Computed values

Sr2N2I [P-1], La substituting for Sr, 1 in 12
functional: r²SCAN
lattice parameter a: 4.248 Å
b-axis length: 6.968 Å
unit-cell parameter c: 8.225 Å
average of the 5 shortest interatomic distances from the doping site: 2.561 Å
volumetric strain based on volume per atom: -0.573 %

Ti7VSi8 [#47]
functional: r²SCAN
lattice parameter a: 4.152 Å
b-axis length: 7.192 Å
unit-cell parameter c: 7.587 Å

Ti3Pt [#223], Zn_Ti center, 1 in 24
functional: r²SCAN
lattice parameter a: 5.015 Å
average of the 14 shortest interatomic distances from the doping site: 2.911 Å
volumetric strain based on volume per atom: -0.445 %

BeIn2SiN4 [#121]
functional: HSE06
lattice parameter a: 4.486 Å
unit-cell parameter c: 9.208 Å
density: 5.784 g/cc
mean nearest-neighbour distance: 1.873 Å
average distance from Si to its 4 nearest neighbors: 1.775 Å

Ca2MgZn4Ge3 [#115]
functional: r²SCAN
lattice parameter a: 4.166 Å
unit-cell parameter c: 11.10 Å

In4P3Sb [Pmm2], Si substituting for In (next to 2 P and 2 Sb), 1 in 16
functional: r²SCAN
lattice parameter a: 4.250 Å
b-axis length: 8.629 Å
unit-cell parameter c: 6.014 Å
average of the 4 shortest interatomic distances from the doping site: 2.473 Å
volumetric strain based on volume per atom: -1.093 %

V6RhCo [Pm-3], Ir substituting for Co, 1 in 4
functional: r²SCAN
lattice parameter a: 4.702 Å
average of the 12 shortest interatomic distances from the doping site: 2.654 Å
volumetric strain based on volume per atom: 1.084 %

Ga2Al3P5 [I-4m2]
functional: r²SCAN
lattice parameter a: 3.867 Å
unit-cell parameter c: 27.34 Å

Ta3TiC4 [#139]
functional: r²SCAN
lattice parameter a: 4.441 Å
unit-cell parameter c: 8.863 Å
density: 12.14 g/cc
mean nearest-neighbour distance: 2.207 Å
minimum distance between any two atoms: 2.192 Å

Rb2ZrClBr5 [I4mm], Se substituting for Cl, 1 in 4
functional: r²SCAN
lattice parameter a: 7.620 Å
unit-cell parameter c: 10.58 Å
average distance from the impurity site to its closest neighbour: 2.601 Å
volumetric strain based on volume per atom: 0.539 %

Sc2Ni2O7 [#227]
functional: HSE06
lattice parameter a: 9.413 Å

RbLiTe [#129]
functional: HSE06
lattice parameter a: 4.946 Å
unit-cell parameter c: 7.956 Å

WP4 [C2/c]
functional: r²SCAN
lattice parameter a: 5.323 Å
b-axis length: 11.15 Å
unit-cell parameter c: 5.876 Å
density: 6.279 g/cc
mean nearest-neighbour distance: 2.243 Å
β (conventional cell): 111.0 deg

PtSi2 [#58]
functional: r²SCAN
lattice parameter a: 5.628 Å
b-axis length: 6.045 Å
unit-cell parameter c: 2.818 Å

BiInNi2O6 [#146], Sn_Bi center, 1 in 4
functional: r²SCAN
lattice parameter a: 5.304 Å
unit-cell parameter c: 13.61 Å
average of the 6 shortest interatomic distances from the doping site: 2.105 Å
volumetric strain based on volume per atom: 2.338 %

AgAuS2 [#14], Se_S center (3-fold site), 3.12% Se
functional: HSE06
lattice parameter a: 6.297 Å
b-axis length: 8.940 Å
unit-cell parameter c: 6.476 Å
average of the 3 shortest interatomic distances from the doping site: 2.502 Å
volumetric strain based on volume per atom: 0.340 %